Simulation summary

Compound	Case	Functional	Hf Bader charge (ground state) [e]	Final-state Bader charge of Hf, including the core-hole charge [e]
bare monoclinic-phase HfO2 (-111) substrate	surface Hf atom (bonded to 6 O, and to O of the adsorbate; 1.1 Å below the adsorbate-free surface's top heavy atom) beside intact adsorbed N2O, adsorbed at an areal density of 0.76/nm²	r²SCAN on r²SCAN+rVV10 geometries	2.64	2.78